First-principles data

Q: What does r2SCAN give for Li3Ba3In (Cmcm) (remark: the magnetic order is undecided)?
A: The total magnetic moment per atom is 0.1 Bohr magnetons per atom.

Q: What does r²SCAN+rVV10 give for BiIn3Te4 (I4/mmm)?
A: The calculated density is 7.13 g/cm³, the energy above the lowest-energy combination of other phases is 65 meV per atom, the atomisation energy per atom is 2.88 eV/atom and the density of states at the Fermi level is 0.59 per eV per atom.

Q: What does the study of a defect (r²SCAN+rVV10, against HSE06's band edges) give for Ru incorporated on the Sb sublattice in monoclinic SbS₂ (#12)?
A: The ΔEf of the defect at midgap under optimal growth conditions for its formation is 1.77 eV.

Task: estimate the r2SCAN result for triclinic NdBO₃ (neodymium orthoborate) (#2).
Answer: calculated density 5.47 g/cm³ and energy above the lowest-energy combination of other phases 6 meV per atom

Task: estimate the r2SCAN result for triclinic CuNi₂O₄ (#2).
Answer: calculated density 5.88 g/cm³, energy above the lowest-energy combination of other phases 74 meV per atom, atomisation energy per atom 4.44 eV/atom and density of states at the Fermi level 0.20 per eV per atom

Q: What does r2SCAN give for the (0001) surface of Ca3(BO3)2 (R-3c)?
A: The H₂O adsorption energy at a metal or metalloid cation site is -0.82 eV, the CO adsorption energy at a metal or metalloid cation site is -0.27 eV and the E_ads(CO) − E_ads(H₂O) on a metal or metalloid ion is 0.54 eV.

Task: estimate the r2SCAN result for monoclinic Ni₇Si₃ (#12).
Answer: particle elongation (Gibbs–Wulff construction) 1.04, Wulff shape flatness 1.04, fraction of the Wulff shape covered by the predominant {hkl} family 36 %, area-averaged γ of the equilibrium crystal shape (ECS) 1.984 J/m^2, formation energy of a 5 nm nanoparticle -0.291 eV/atom and degree of sphericity of the equilibrium crystal habit 0.93

Q: What does r²SCAN+rVV10 give for monoclinic SrSn₃S₄ (#6)?
A: The shallow-acceptor binding energy (hydrogenic effective-mass model) is 7.9 meV, the acceptor Bohr radius is 28.9 Å, the hydrogenic donor binding energy is 4.3 meV, the effective Bohr radius of a hydrogenic donor is 58.1 Å and the ε_static (point-charge screening) is 29.2.

Q: What does r²SCAN+rVV10 give for Ba2Si (Pnma)?
A: The calculated E_gap is 0.1 eV.

Task: estimate the band alignment in G0W0 (on r²SCAN's bands) result for the (130) face of orthorhombic CaGeO₃ (calcium metagermanate) (#63) (atoms: as cut).
Answer: E_vac − E_VBM at the G0W0 level 6.59 eV and depth of the G0W0 quasiparticle conduction band edge below the vacuum level 1.25 eV

Task: estimate the r2SCAN result for the (111) surface of B19 VPt (Pmma).
Answer: specific surface energy 2.4 J/m^2

Task: estimate the TDDFT on the F centre (PBE0, in an embedded cluster) result for MgS (F-43m).
Answer: average TD-DFT excitation energy of the F-center absorption band 2.96 eV, position of the lowest-energy component of the F-center band from time-dependent DFT 2.96 eV and TD-DFT splitting of the F-centre absorption band 0.00 eV